Formula & Symmetry & Functional & Atomic volume [Å³ per atom] \\
\hline
rhombohedral In9Pb2Bi9 & R3m & r2SCAN & 38.9 \\
orthorhombic CaB2C6 & Fmm2 & r2SCAN & 11.4 \\
rhombohedral potassium cyanate (KOCN) & R3m & r2SCAN & 19.8 \\
monoclinic thulium hydroxide (Tm(OH)3) & Cc & optB86b-vdW & 9.4 \\